Simulation summary

MgO (Fm-3m), N on O's site next to Ti on Mg's site, charge -1, spin 1, about C2 symmetry, nucleus: Mg with 1 N at 2.07 Å and 5 O at 2.13 to 2.15 Å, 2.93 Å from the atom with the most spin, mean of 2 alike by DFT-HSE06 (remark: the isotropic part lacks core polarization) -> ²⁵Mg Fermi contact term a_iso -0.43 MHz, anisotropic ²⁵Mg hyperfine coupling constant b (A∥ = a + 2b) -0.15 MHz